PBE0-D3(BJ)//ωB97X-D3(BJ) gives the reactant complex of the gas-phase ligand exchange Ir(hfac)(CO)2 + BH3 → IrH(CO)2 + BH2OC(CF3)(CHC(CF3)(O)) (singlet; hfac: hexafluoroacetylacetonate) (remark: not checked against measurements) an enthalpy at 298 K with respect to the infinitely separated reactants of -54.7 kJ mol⁻¹.
ωB97M-V//ωB97X-D3(BJ) gives the gas-phase dissociative ionization e⁻ + Ti(tBu)(OMe)3 → Ti(OMe)3 + tBu⁺ + 2 e⁻ (remark: not checked against measurements) a 0 K thermochemical limit for the reaction of 8.58 eV.
rev-vdW-DF2 predicts that the band of the C-C stretch of CH3 bonded to C (mixed with the N-C stretch of CH2 bonded to C and N; Si-N stretch of NH bonded to Hf and Si; the lower in wavenumber of 2 such; 2 modes per cell) at the reacting site after the step N-H* + Hf(NEtMe)4 → N-Hf(NEtMe)3* + HNEtMe on β-Si₃N₄(0001) covered with NH₂ (6.0 nm⁻²) and NH (6.0 nm⁻²) (1.5 nm² cell) (remark: such values missed their lab check in r2SCAN+rVV10; the product may have lower forms) has an intensity-weighted mean harmonic frequency of 858 cm^-1.
PBEsol gives wz-GaN:Be,Zr with 25% Be and 25% Zr as percentages of all cation sites (stress-free, one quasi-random Ga24Be12Zr12N48 cell) (remark: not checked against measurements) a k_t² of 6.0 %.
r2SCAN gives an Al atom (bonded to 3 O at 1.75 to 1.79 Å and 1 N at 1.76 Å; 2.4 Å into the amorphous Al2O3 from the electrode's outer plane) in a stack of metal-insulator-metal stack (amorphous Al₂O₃, TaN(001) electrodes) (remark: one small model of the interface; the stack has a lower, rebuilt form) a Bader atomic charge Q_B(Al) in the electronic ground state of 2.54 e and a number of screening electrons drawn onto the core-hole atom in states within roughly 1 eV of the Fermi energy of 0.03.
r²SCAN ΔSCF on r²SCAN+rVV10 geometries gives a Ti atom (bonded to 4 N, and to F of the surface) of intact adsorbed Ti(NMe2)4 on (2×1)-reconstructed Si(100) surface with each dimer atom capped by one F (coverage 0.85 per nm²) (remark: not checked against measurements; partly dissociated, with a bond stretched by over 18%; at best metastable, as a reacted form is lower; less sure for a transition metal in a compound) a core-level Ti 2p3/2 binding-energy shift (relative to Ti bonded to 4 N in gaseous Ti(NMe2)4) of 1.35 eV, an initial-state part of the Ti 2p3/2 shift (relative to Ti bonded to 4 N in gaseous Ti(NMe2)4) of 2.45 eV and a final-state (screening) part of the Ti 2p3/2 shift (relative to Ti bonded to 4 N in gaseous Ti(NMe2)4) of -1.10 eV.
harmonic transition-state theory on r²SCAN+rVV10//rev-vdW-DF2 predicts that the reaction Al(CH3)2F* → Al(CH3)F* + CH3* on Rh(211) (remark: the same calculation in rev-vdW-DF2 missed its lab check on barriers; the slab's lower magnetic state isn't used) has a log10(k_f/s⁻¹) at 200 °C of 12.2, a log10(k_f/s⁻¹) at 300 °C of 12.2, a log10(k_f/s⁻¹) at 400 °C of 12.2, a log10 of the reverse rate constant in s⁻¹ at 300 °C, per site at unit coverages of 9.1 and a log10 of the reaction probability per gas-surface collision at 300 °C of 0.0.
DD-RSH-CAM gives Er on B's site in zinc-blende BP [F-43m] (remark: not converged with the cell's size) a ZPL energy for electron capture by the +1 charge state of 1.65 eV, a relaxation energy for electron capture in charge state +1 of 0.15 eV, a mean phonon energy E_ph for capture of an electron by the +1 charge state of 51 meV, a lower bound on the Huang–Rhys factor S for electron capture in charge state +1 of 2.9, a classical electron capture barrier for charge state +1 of 3.73 eV and a peak photon energy emitted if electron capture by the +1 charge state is radiative of 1.50 eV.
r²SCAN ΔSCF gives La on Zr's site next to a vacancy of O in monoclinic ZrO2 [P21/c] (charge -1, on the O site with 3 Zr at 2.05 to 2.16 Å, atom: Zr with 6 O at 2.05 to 2.31 Å, 2.2 Å from the defect) (remark: such values missed their lab check, which had only other elements) a Zr 3d BE shift due to initial-state effects, relative to the perfect lattice of -0.86 eV.
r2SCAN gives an O atom (bonded to 2 In and 2 Ga; 2.91 Å from the defect) at an O vacancy holding one H (charge -1; as H on metal; the missing O was bonded to 1 In and 2 Ga; nearest metals In at 1.5 Å, Ga at 2.1 Å, Ga at 2.1 Å, In at 3.2 Å and Ga at 3.4 Å) in a-In-Ga-O (cation ratio In:Ga = 2:1) (remark: not checked against measurements; a learned potential made the glass; the structure isn't a minimum in HSE06; it may ionize in a larger cell; metals trap two of the electrons, and in HSE06 such forms are almost never as stable as charge +1; without the cell's charged background, about 0.2 eV higher per unit of positive charge; with the core hole its sign may differ) an initial-state O 1s core-level shift (CLS) from the mean O binding energy in the defect-free film of 0.16 eV and an initial-state O 1s core-level binding energy shift relative to the same atom in the defect-free structure of 0.07 eV.
PBEsol on HSE06 geometries predicts that the B–Li complex (B_Mg–Li_Mg) in MgO [Fm3̄m] (charge +1, spin 1/2, about Cs symmetry, nucleus: O with 6 Mg at 2.09 to 2.13 Å, 2.94 Å from the atom with the most spin, mean of 2 alike) (remark: HSE06, which gave the structure, may spread the hole too far) has an isotropic ¹⁷O HFCC of -1.36 MHz, an axial component of the ¹⁷O hyperfine tensor, (A∥ − A_iso)/2 of -6.53 MHz, an electric quadrupole interaction constant eQV_zz/h of O-17 of -0.70 MHz and a net unpaired spin inside the atomic Voronoi polyhedron of 0.040 electrons.
LAK ΔSCF on r²SCAN geometries gives an O atom (neighbours Zn at 1.94 Å (which has 4 O), Zn at 1.97 Å (5 O), Zn at 1.99 Å (4 O), Zn at 2.06 Å (4 O)) in a-Ga-Zn-O (cation ratio Ga:Zn = 1:5) (defect-free, quenched sample 6) (remark: not checked against measurements; a learned potential made the glass) a XPS chemical shift ΔE_b of the O 1s level relative to its mean in the defect-free film of 0.05 eV.
transition-state theory on RPBE-D3(0) on r²SCAN+rVV10 geometries predicts that one Cl atom on free-standing graphene with a divacancy whose 4 rim atoms each carry one H (remark: not checked against measurements; the atom probably desorbs more easily than it passes; rough, by a factor of ten or more; no tunnelling) has a lg(k_cross/s⁻¹) for the barrier through the sheet (from the landing site, 25 °C) of -51.4 and a lg(k_cross/s⁻¹) for the barrier through the sheet (from the landing site, 400 °C) of -16.1.
optB88-vdW//rev-vdW-DF2 predicts that the ZrF* → Zr* + F* elementary step on the (110) facet of ZrAl₃ in the D0₂₃ structure (Al termination) (remark: this method puts whole depositions too far uphill) has a ΔE_rxn (species adsorbed separately) of 0.70 eV.
HSE06 ΔSCF on r²SCAN geometries gives the S–vacancy complex (S_P–V_Ga) in zinc-blende GaP (charge -2, atom: S with 3 Ga at 2.35 Å, part of the defect) (remark: such values missed their lab check, which had only other elements; one k-point can split like atoms by about 0.3 eV) a ΔE_B(S 2p) relative to S_P (q = +1) of -1.47 eV.
r²SCAN+rVV10 gives 2H-WS₂ (P63/mmc) with a substitutional Ti_W density of 7.7×10²⁰ cm⁻³ (4.17% of the W sublattice) (bulk layered crystal, periodic array of neutral dopants, at the undoped r2SCAN+rVV10 lattice, site symmetry -6m2) (remark: not checked against measurements) an average Ti nearest-neighbor distance of 2.414 Å, a displacement of the Ti atom from its ideal lattice site of 0.00 Å and a mean nearest-neighbour distance at the substitution site in the pristine host of 2.409 Å.
r²SCAN on HSE06 geometries gives the Al–N complex (Al_C–N_C) in cubic diamond (C) (charge -1, spin 1/2, about Cs symmetry, nucleus: C with 4 C at 1.53 to 1.55 Å, 2.36 Å from the atom with the most spin) a net unpaired spin inside the atomic Voronoi polyhedron of 0.016 electrons.
r2SCAN gives Mn incorporated on the Al sublattice (Mn_Al) in ordered Ga₀.₈₇₅Al₀.₁₂₅As [F4̄3m] (an ordered alloy) a Mn–As nearest-neighbour bond length for charge 0 of 2.46 Å, a magnitude of the Mn displacement from its lattice site for defect charge 0 of 0.04 Å, a Mn–As nearest-neighbour bond length for charge -1 of 2.48 Å and a magnitude of the Mn displacement from its lattice site for defect charge -1 of 0.03 Å.
transition-state theory on RPBE with PBEsol's prefactor predicts that a single Ti adatom on Ir(110) (remark: the same calculation in r2SCAN+rVV10 missed its lab check on barriers) has a k_hop,2 per path, second-easiest direction (T = 25 °C) of 6.9e-10 s⁻¹, a k_hop,2 per path, second-easiest direction (T = 100 °C) of 1.4e-05 s⁻¹, a k_hop,2 per path, second-easiest direction (T = 250 °C) of 1.2 s⁻¹ and a k_hop,2 per path, second-easiest direction (T = 400 °C) of 640 s⁻¹.
RPBE ΔSCF on r²SCAN+rVV10 geometries gives a C atom (in C2H5; bonded to 3 H and C, and to W of the surface; one of 2 alike) of the adsorbed product of the step ZnEt* → Zn* + Et* (earlier: ZnEt2 dissociates at its bond to Et) on pristine tungsten (110) substrate (coverage 0.88 per nm²) (remark: its lab check passed, but had no case like this; the product may have lower forms) a C 1s binding energy (referenced to the Fermi level, calibrated to one measured line) of 285.12 eV.
HSE06 gives a near-interface V_Ga-H defect in an Al₂SiO₅/GaN(0001) stack (3.5 Å into the GaN from interface 1, the Ga face, (0001), of GaN against Al2SiO5) (remark: one site in one model; a metastable level; this method missed its lab check) an ε(0/-1) − E_VBM, GaN of 1.34 eV.
HISS predicts that the Be–Ca complex (Be_Ga–Ca_Ga) in hexagonal GaN (net spin 1 μB at charge +1 and 0 μB at charge 0) (remark: this method missed its lab check) has a (+1/0) thermodynamic transition level above the valence band edge of 0.80 eV and a (+1/0) thermodynamic transition level below the conduction band edge of 3.26 eV.
PBE0-D3(BJ)/SMD//B3LYP-D4 gives V-O bond breaking by HF₂⁻(aq) in V₂O₅ modeled as a VO(OH)₂-OVO(OH)₂ cluster (3 further explicit waters, etchant at 1 mol/L, a path on which the metal first binds the new group) (remark: this method missed its lab check; includes the metal's uptake of water; the metal may hold too few waters; forms with a further bridge, which can be much lower, were left out) a G_rel of the 1st intermediate (intact bond, new metal-bound group other than H2O, T = 25 °C, referenced to separated reactants) of -24.3 kJ mol⁻¹, a Gibbs free energy change at 25 °C from the separated reactants to the second intermediate, with the bond intact and a new non-water ligand on the metal center of -6.3 kJ mol⁻¹ and a Gibbs free energy of the third intermediate (bond intact, new non-water ligand on the metal) relative to the separated reactants at 25 °C of 9.4 kJ mol⁻¹.
HISS gives interstitial C near the interface of SiO2 on the polar faces of 4H-SiC (model 3) (1.5 Å into the 4H-SiC from interface 1, the Si face, (0001), of 4H-SiC against SiO2, bonded to 2 C + 1 Si at charge +2, bonded to 1 C + 3 Si at charge -2, Fermi level at the VBM of 4H-SiC, against graphite) (remark: one site in one model; the defect moves or rebonds away from this site; its depth differs with its charge; not checked against measurements) an E_f (q = +1) of 3.08 eV.
LDA on r²SCAN+rVV10 geometries predicts that a hexagonal wurtzite Al₀.₆₇Sc₀.₃₃N(0001) slab between the Ti-terminated (111) surfaces of two TiN electrodes shorted together (8 cation planes thick, ordered alloy with zigzag chains of the rarer cation, rock-salt TiN strained to fit the film, single domain, with 1/3 F added for each outermost cation at its top interface, polarized toward the top interface) (remark: not checked against measurements; the electrode is strained by up to 5.6%) has an out-of-plane electric field E_film (negative if opposed to the polarization P) of 3.2 MV/cm.
LAK on r²SCAN geometries gives an O atom (bonded to 1 In and 1 Ga; to 1 In and 2 Ga without the defect; 3.61 Å from the defect) at an O vacancy (charge +2; the missing O was bonded to 1 In and 2 Ga; nearest metals Ga at 2.1 Å, Ga at 2.2 Å, In at 2.9 Å, In at 3.3 Å and Ga at 3.4 Å) in a-In-Ga-O (cation ratio In:Ga = 1:2) (remark: such values missed their lab check; a learned potential made the glass) a C_Q (e²qQ/h) of ¹⁷O of 4.64 MHz.
PBEsol (partly with r²SCAN force constants) + T-matrix and Boltzmann transport predicts that the Al interstitial (Alᵢ) in alpha-Ga₂O₃ (charge +3, no free-carrier scattering, 1e20 defects/cm³) (remark: the same calculation in r2SCAN missed its lab check on dopants that give free carriers; the defect's scattering is probably a little low) has an average inverse phonon lifetime due to defects at 1.5 THz of 12 ns⁻¹, an average inverse phonon lifetime due to defects at 2 THz of 43 ns⁻¹, an average inverse phonon lifetime due to defects at 3 THz of 280 ns⁻¹, an average inverse phonon lifetime due to defects at 4 THz of 160 ns⁻¹, an average inverse phonon lifetime due to defects at 6 THz of 180 ns⁻¹ and an average inverse phonon lifetime due to defects at 8 THz of 220 ns⁻¹.
ωB97X-D3(BJ) predicts that the gas-phase ligand-exchange TS for ZrHF₃ + SiH₄ → ZrH₂F₂ + SiH₃F (singlet path) has a bond-breaking Zr···F distance of 2.19 Å, a breaking-bond Zr-F MBO of 0.34, a bond-breaking Si···H distance of 1.68 Å, a breaking-bond Si-H MBO of 0.53, an incipient Zr–H bond distance of 1.99 Å and a Mayer bond order of the forming Zr-H bond of 0.41.
HISS predicts that the Ga–Ga complex (Ga_Ge–Ga_Ge) in diamond-cubic Ge [Fd3̄m] (net spin 1 μB at charge -1 and 0 μB at charge -2) (remark: the pair isn't bound at some charges; such values missed their lab check) has an accepting-mode phonon energy ħΩ for charge state -1, along the -1/-2 configuration coordinate of 17 meV, a structural relaxation energy of the q = -2 state from the atomic positions of the q = -1 state of 0.22 eV, a HR factor, q = -2, starting at the q = -1 geometry of 9.9, an accepting-mode phonon energy ħΩ for charge state -2, along the -1/-2 configuration coordinate of 23 meV and a full width at half maximum of the emission band at 0 K for electron capture at charge -1 of 0.17 eV.
RPBE//rev-vdW-DF2 predicts that AlH(acac) adsorbed on Al/Ru-terminated RuAl(110) (acac: acetylacetonate) (remark: the same calculation in rev-vdW-DF2 missed its lab check) has a ΔE_form (ref. Al(s), CH₄(g), H₂O(g), H₂(g)) of 3.02 eV.
r2SCAN predicts that Ir incorporated on the Ga sublattice (Ir_Ga) in zinc-blende GaAs [F4̄3m] (net spin 1 μB at charge +1 and 2 μB at charge 0) (remark: the spin is unsure; such energies were too low in their lab check) has an E_em^vert (e⁻ capture, initial q = +1) of 0.41 eV, a vertical photoionization energy for electron emission from charge state 0 of 0.64 eV, an E_em^vert (h⁺ capture, initial q = 0) of 0.31 eV and a vertical photoionization energy for hole emission from charge state +1 of 0.55 eV.
HSE06 predicts that the Cr interstitial (Crᵢ) in Dy₂O₃ [Ia3̄] (remark: a lower state may be missing; less sure for a partly filled d or f shell; the host's gap may be too narrow; this method missed its lab check) has a (+4/+3) thermodynamic transition level above the valence band edge of 0.38 eV, a (+4/+3) thermodynamic transition level below the conduction band edge of 5.08 eV, a (+3/+2) thermodynamic transition level above the valence band edge of 2.86 eV, a (+3/+2) thermodynamic transition level below the conduction band edge of 2.60 eV, a (+2/+1) thermodynamic transition level above the valence band edge of 4.13 eV and a (+2/+1) thermodynamic transition level below the conduction band edge of 1.34 eV.